Na9TaV2Te12 (#156) was studied in HSE06, where its volumetric mass density equals 4.442 g/cm3, its mean nearest-neighbour distance equals 2.796 angstrom, its lattice parameter along the a axis equals 11.30 angstrom, its lattice parameter c equals 6.829 angstrom, its mean V–neighbor distance (4 nearest neighbors) equals 2.498 angstrom and its mean Ta–neighbor distance (4 nearest neighbors) equals 2.615 angstrom. Within r2SCAN, MnPdCoNi5 (Amm2) is found to have a volumetric mass density of 9.219 g/cm3, a mean nearest-neighbour distance of 2.492 angstrom, a lattice parameter along the a axis of 4.127 angstrom, a unit-cell parameter b of 5.092 angstrom, a lattice parameter c of 8.808 angstrom and a mean Ni–neighbor distance (12 nearest neighbors) of 2.535 angstrom. ZnSnO3 (#62) was studied in r2SCAN, where its volumetric mass density equals 6.970 g/cm3, its mean nearest-neighbour distance equals 2.018 angstrom, its lattice parameter along the a axis equals 5.333 angstrom, its unit-cell parameter b equals 7.822 angstrom, its lattice parameter c equals 5.302 angstrom and its mean Sn–neighbor distance (6 nearest neighbors) equals 2.073 angstrom. Within HSE06, Cs2PtF4Br2 (#139) is found to have a volumetric mass density of 5.009 g/cm3, a mean nearest-neighbour distance of 2.393 angstrom, a lattice parameter along the a axis of 7.312 angstrom, a lattice parameter c of 8.640 angstrom and an average distance from Br to the nearest atom of 2.453 angstrom. Within HSE06, Al4GaN3As2 (#1) is found to have a volumetric mass density of 4.241 g/cm3, a mean nearest-neighbour distance of 2.020 angstrom, a lattice parameter along the a axis of 4.890 angstrom, a unit-cell parameter b of 5.906 angstrom, a lattice parameter c of 5.997 angstrom and a mean Ga–neighbor distance (2 nearest neighbors) of 2.031 angstrom. Within HSE06, Ac4CuAg3O4SeS3 (Cm) is found to have a volumetric mass density of 7.929 g/cm3, a mean nearest-neighbour distance of 2.480 angstrom, a lattice parameter along the a axis of 8.387 angstrom, a unit-cell parameter b of 8.333 angstrom, a lattice parameter c of 10.04 angstrom and a lattice angle β of the conventional cell of 113.7 degrees. Sc4P3Se (#221) was studied in r2SCAN, where its volumetric mass density equals 3.825 g/cm3, its mean nearest-neighbour distance equals 2.673 angstrom, its lattice parameter along the a axis equals 5.345 angstrom and its mean P–neighbor distance (6 nearest neighbors) equals 2.673 angstrom. Within r2SCAN, Sr2AgPd3Al4 (P-4m2) is found to have a volumetric mass density of 5.752 g/cm3, a mean nearest-neighbour distance of 2.710 angstrom and a mean Ag–neighbor distance (4 nearest neighbors) of 2.587 angstrom. Within r2SCAN, Ca3MgAg2Tl6Al3 (#22) is found to have a volumetric mass density of 7.385 g/cm3, a mean nearest-neighbour distance of 2.931 angstrom, a lattice parameter along the a axis of 6.289 angstrom, a unit-cell parameter b of 12.68 angstrom, a lattice parameter c of 18.80 angstrom and a mean Mg–neighbor distance (8 nearest neighbors) of 2.985 angstrom. Lu2Sc2Cu4O4SeS3 (I4mm) was studied in r2SCAN, where its volumetric mass density equals 6.696 g/cm3, its mean nearest-neighbour distance equals 2.249 angstrom, its lattice parameter along the a axis equals 5.250 angstrom, its lattice parameter c equals 16.79 angstrom, its mean Se–neighbor distance (4 nearest neighbors) equals 2.528 angstrom and its mean S–neighbor distance (4 nearest neighbors) equals 2.382 angstrom. Hf2Ti2N (#65) was studied in r2SCAN, where its volumetric mass density equals 9.356 g/cm3, its mean nearest-neighbour distance equals 2.143 angstrom, its lattice parameter along the a axis equals 6.988 angstrom, its unit-cell parameter b equals 7.449 angstrom, its lattice parameter c equals 3.183 angstrom and its average distance from Ti to the nearest atom equals 2.085 angstrom. CsRbNbI6 (F-43m) was studied in r2SCAN, where its volumetric mass density equals 4.589 g/cm3, its mean nearest-neighbour distance equals 3.093 angstrom, its lattice parameter along the a axis equals 11.58 angstrom, its mean Cs–neighbor distance (12 nearest neighbors) equals 4.095 angstrom and its mean Rb–neighbor distance (12 nearest neighbors) equals 4.095 angstrom. Within PBEsol, BaEuTi2O5 (#107) is found to have a volumetric mass density of 6.505 g/cm3, a mean nearest-neighbour distance of 2.117 angstrom, a lattice parameter along the a axis of 5.563 angstrom, a lattice parameter c of 15.34 angstrom, a mean Ba–neighbor distance (8 nearest neighbors) of 2.746 angstrom and a mean Eu–neighbor distance (8 nearest neighbors) of 2.674 angstrom. Nb10SeO3 (#38) was studied in r2SCAN+D3(BJ), where its volumetric mass density equals 7.804 g/cm3, its mean nearest-neighbour distance equals 2.362 angstrom, its lattice parameter along the a axis equals 4.428 angstrom, its unit-cell parameter b equals 4.432 angstrom, its lattice parameter c equals 22.89 angstrom and its mean O–neighbor distance (6 nearest neighbors) equals 2.395 angstrom. Within PBEsol, Au2HgSiSTe3 (#8) is found to have a volumetric mass density of 7.821 g/cm3, a mean nearest-neighbour distance of 2.452 angstrom, a lattice parameter along the a axis of 8.900 angstrom, a unit-cell parameter b of 8.642 angstrom, a lattice parameter c of 7.180 angstrom and a lattice angle β of the conventional cell of 127.1 degrees. Within HSE06+D3, ordered Hf0.25Zr0.75Se3 (#8) is found to have a volumetric mass density of 6.029 g/cm3, a mean nearest-neighbour distance of 2.523 angstrom, a lattice parameter along the a axis of 10.79 angstrom, a unit-cell parameter b of 7.474 angstrom, a lattice parameter c of 10.44 angstrom and a lattice angle β of the conventional cell of 113.6 degrees. AgBS2 (#122) was studied in r2SCAN, where its volumetric mass density equals 4.712 g/cm3, its mean nearest-neighbour distance equals 2.100 angstrom, its lattice parameter along the a axis equals 5.491 angstrom, its lattice parameter c equals 8.545 angstrom and its mean Ag–neighbor distance (4 nearest neighbors) equals 2.550 angstrom. Within PBEsol, Mg2ZnCdS3Se (Amm2) is found to have a volumetric mass density of 3.622 g/cm3, a mean nearest-neighbour distance of 2.428 angstrom, a lattice parameter along the a axis of 4.020 angstrom, a unit-cell parameter b of 8.094 angstrom, a lattice parameter c of 11.31 angstrom and a mean Cd–neighbor distance (4 nearest neighbors) of 2.539 angstrom. Within r2SCAN, TiNbAl3Pt3 (#25) is found to have a volumetric mass density of 10.82 g/cm3, a mean nearest-neighbour distance of 2.654 angstrom, a lattice parameter along the a axis of 3.919 angstrom, a unit-cell parameter b of 8.091 angstrom, a lattice parameter c of 7.815 angstrom and a mean Nb–neighbor distance (12 nearest neighbors) of 2.810 angstrom. Within r2SCAN, Cs2AgBiI6 (#225) is found to have a volumetric mass density of 4.986 g/cm3, a mean nearest-neighbour distance of 3.263 angstrom, a lattice parameter along the a axis of 12.14 angstrom and a mean I–neighbor distance (2 nearest neighbors) of 3.036 angstrom. Co2Ni2CuRu2 (#6) was studied in PBEsol, where its volumetric mass density equals 10.31 g/cm3, its mean nearest-neighbour distance equals 2.468 angstrom, its lattice parameter along the a axis equals 4.434 angstrom, its unit-cell parameter b equals 2.542 angstrom, its lattice parameter c equals 14.38 angstrom and its lattice angle β of the conventional cell equals 95.15 degrees. MnPd2Au3Ni6 (#25) was studied in PBEsol, where its volumetric mass density equals 12.79 g/cm3, its mean nearest-neighbour distance equals 2.540 angstrom, its lattice parameter along the a axis equals 2.716 angstrom, its unit-cell parameter b equals 4.301 angstrom, its lattice parameter c equals 13.46 angstrom and its mean Pd–neighbor distance (12 nearest neighbors) equals 2.702 angstrom. Within HSE06, Ca2Cd2P3 (C2/m) is found to have a volumetric mass density of 4.206 g/cm3, a mean nearest-neighbour distance of 2.636 angstrom, a lattice parameter along the a axis of 15.65 angstrom, a unit-cell parameter b of 4.255 angstrom, a lattice parameter c of 11.70 angstrom and a lattice angle β of the conventional cell of 126.2 degrees. ordered TaW0.5Mo2.5 (#69) was studied in r2SCAN, where its volumetric mass density equals 13.16 g/cm3, its mean nearest-neighbour distance equals 2.748 angstrom and its mean W–neighbor distance (8 nearest neighbors) equals 2.739 angstrom. In2GaAl2BAs6 (#8) was studied in HSE06, where its volumetric mass density equals 4.949 g/cm3, its mean nearest-neighbour distance equals 2.366 angstrom, its lattice parameter along the a axis equals 20.67 angstrom, its unit-cell parameter b equals 3.984 angstrom, its lattice parameter c equals 7.002 angstrom and its lattice angle β of the conventional cell equals 108.7 degrees. Within r2SCAN, HfAgAu3 (#38) is found to have a volumetric mass density of 16.04 g/cm3, a mean nearest-neighbour distance of 2.844 angstrom, a lattice parameter along the a axis of 5.016 angstrom, a unit-cell parameter b of 5.010 angstrom, a lattice parameter c of 14.45 angstrom and a mean Au–neighbor distance (10 nearest neighbors) of 2.893 angstrom. FeCoB2 (#14) was studied in PBEsol, where its volumetric mass density equals 7.449 g/cm3, its mean nearest-neighbour distance equals 1.950 angstrom, its lattice parameter along the a axis equals 6.115 angstrom, its unit-cell parameter b equals 3.888 angstrom, its lattice parameter c equals 5.115 angstrom and its lattice angle β of the conventional cell equals 90.05 degrees. V3MoGe8 (Immm) was studied in r2SCAN, where its volumetric mass density equals 7.853 g/cm3, its mean nearest-neighbour distance equals 2.642 angstrom, its lattice parameter along the a axis equals 4.634 angstrom, its unit-cell parameter b equals 8.178 angstrom, its lattice parameter c equals 9.261 angstrom and its mean Mo–neighbor distance (10 nearest neighbors) equals 2.702 angstrom. Ni5Cu2Au2 (#71) was studied in PBEsol, where its volumetric mass density equals 12.43 g/cm3, its mean nearest-neighbour distance equals 2.485 angstrom, its lattice parameter along the a axis equals 3.602 angstrom, its unit-cell parameter b equals 7.729 angstrom, its lattice parameter c equals 7.819 angstrom and its mean Cu–neighbor distance (12 nearest neighbors) equals 2.599 angstrom. In4PAsBiSb (#6) was studied in r2SCAN, where its volumetric mass density equals 5.861 g/cm3, its mean nearest-neighbour distance equals 2.685 angstrom, its lattice parameter along the a axis equals 7.765 angstrom, its unit-cell parameter b equals 4.467 angstrom, its lattice parameter c equals 7.774 angstrom and its lattice angle β of the conventional cell equals 109.7 degrees. CaMg3O8 (#148) was studied in HSE06, where its volumetric mass density equals 3.265 g/cm3, its mean nearest-neighbour distance equals 1.690 angstrom, its lattice parameter along the a axis equals 7.022 angstrom, its lattice parameter c equals 8.609 angstrom, its mean Mg–neighbor distance (6 nearest neighbors) equals 2.095 angstrom and its mean Ca–neighbor distance (6 nearest neighbors) equals 2.336 angstrom. Within HSE06, Hg2SrZnO4 (#10) is found to have a volumetric mass density of 7.666 g/cm3, a mean nearest-neighbour distance of 2.040 angstrom, a mean Zn–neighbor distance (6 nearest neighbors) of 2.218 angstrom and a mean Sr–neighbor distance (6 nearest neighbors) of 2.467 angstrom.